* Cd4Hg2S3Te2Se in Cm, monoclinic: HSE (remark: doubtful: it includes the strain energy of another functional's geometry) mixing enthalpy with respect to Cm Cd4Hg2S3Te3 and Cm Cd4Hg2S3Se3 8.845 meV per atom